First-principles data

Si(111), with one H on each top Si atom, then modified (added HF: 5.2 per nm²), recoil ejection of F from the surface, kick along the outward normal to the F atom, which has 1 F-Si bond to the surface and is outermost, 1.15 nm² cell at 0 K, one trajectory after a recoil of 8.741 eV by r²SCAN molecular dynamics => rise of the F (at 5.89 fs) 0.54 Å, rise of the F (at 12.63 fs) 1.06 Å, rise of the F (at 20.68 fs) 1.58 Å, rise of the F (at 29.68 fs) 2.05 Å, rise of the F (at 41.68 fs) 2.56 Å, rise of the F (at 55.18 fs) 3.03 Å
rearranged form of amorphous InGaZnO4 with OH, then modified (OH replaced by F: 1.7 per nm²), recoil ejection of F from the surface, kick along the outward normal to the F atom, which has 1 F-In bond to the surface and lies 0.55 Å below the highest atom, 1.16 nm² cell at 0 K, one trajectory after a recoil of 5.819 eV by r²SCAN molecular dynamics (remark: the fragment may still share charge with the slab where its flight was stopped; a learned potential made the glass) => rise of the F (at 7.16 fs) 0.54 Å, rise of the F (at 15.04 fs) 1.07 Å, rise of the F (at 22.36 fs) 1.51 Å, rise of the F (at 32.86 fs) 2.06 Å, rise of the F (at 43.36 fs) 2.54 Å, rise of the F (at 55.36 fs) 3.05 Å
rearranged form of fluorinated wurtzite ZnO(10-10), with F, recoil ejection of F from the surface, single recoil event of 6.042 eV, outermost F knocked outward at 0° to the surface normal, 2 F-Zn bonds to the substrate, 1.34 nm² supercell at 0 K by r²SCAN molecular dynamics => rise of the F (at 7.07 fs) 0.54 Å, rise of the F (at 15.2 fs) 1.07 Å, rise of the F (at 23.36 fs) 1.51 Å, rise of the F (at 35.31 fs) 2.04 Å, rise of the F (at 49.54 fs) 2.57 Å
amorphous HfO2 with 6.7 OH per nm², then modified (added HF: 0.8 per nm²), recoil ejection of F from the surface, F coordinated to 1 Hf of the surface and sitting 0.48 Å below the top atom, one run after a 8.904 eV kick straight out along the normal, lateral cell area 1.19 nm², 0 K by r²SCAN molecular dynamics (remark: the fragment may still share charge with the slab where its flight was stopped; a learned potential made the glass) => rise of the F (at 48.78 fs) 3.56 Å, rise of the F (at 57.78 fs) 4.07 Å